Q: What does r2SCAN+U give for Co$_2$Pd$_2$O$_7$ in No. 227 (600 K) (remark: metallic, and in good metals electrons carry most of the heat; the lattice part leaves out scattering by electrons, so may be too high)?
A: The lattice thermal conductivity κ$_L$ is 3.6 W/(m K), the monoisotopic lattice thermal conductivity is 3.6 W/(m K), the polycrystalline lattice thermal conductivity (100 nm grain size) is 3.1 W/(m K), the thermal diffusivity of the lattice is 0.97 mm²/s, the constant-volume heat capacity is 3.77 MJ/(m³ K) and the C$_v$-weighted anharmonic phonon linewidth as % of frequency is 5.4.

Task: estimate the r2SCAN meta-GGA result for KCuPO$_4$ in No. 64 (300 K).
Answer: lattice thermal conductivity κ$_L$ 2.2 W/(m K), monoisotopic lattice thermal conductivity 2.2 W/(m K), polycrystalline lattice thermal conductivity (100 nm grain size) 1.7 W/(m K), thermal diffusivity of the lattice 1.1 mm²/s, constant-volume heat capacity 2.02 MJ/(m³ K) and C$_v$-weighted anharmonic phonon linewidth as % of frequency 3.4

Task: estimate the r2SCAN meta-GGA result for SrCu(SO$_4$)$_2$ in No. 2 (300 K).
Answer: phonon thermal conductivity along the a axis 2.6 W/(m K), lattice thermal conductivity along the b axis 1.8 W/(m K) and c-axis phonon thermal conductivity k$_{ph}$ 1.4 W/(m K)

Task: estimate the r2SCAN+rVV10 result for GeSbTe$_3$ in No. 148 (600 K).
Answer: phonon thermal conductivity along the a axis 1.2 W/(m K) and lattice thermal conductivity along the b axis 1.2 W/(m K)